Within MACE-MPA-0 (machine-learned potential), a neutral Zr vacancy (4-fold site) in HfZr2TiO8 (I-4) (24-atom cell, from the pure elements) is found to have a formation energy of 14.1 eV.

Mn₂NiZn (P4/mmm) was studied in PET-OMat-S (machine-learned potential), where its B0 equals 136 GPa.

A V(Si)[0] center (site 2 of 2) in Pd₆GeSi₂ (P3) (27-atom simulation cell) was studied in PBE, where its average displacement of first-nearest-neighbor atoms away from the defect site equals -0.044 Å and its maximum host-atom displacement equals 0.201 Å.

InGaS2 (R3m) was studied in PET-OMAD-S+D3(BJ) (machine-learned potential), where its B0 equals 39 GPa.